Q: What does HSE06 hybrid DFT give for Pt3Cd2Cu [P-3m1] (on the lattice of Pt3Ag2Cu)?
A: The softest optical mode frequency at q = 0 (negative if unstable) is 33.79 cm⁻¹.

Task: estimate the r²SCAN+D3(BJ)-ATM result for ZnHfO$_3$ [R3c].
Answer: softest optical mode frequency at q = 0 (negative if unstable) 84.64 cm⁻¹, direction-averaged optical dielectric constant 4.380, orientationally averaged refractive index in the long-wavelength limit 2.093 and birefringence Δn (n$_e$ − n$_o$) -0.032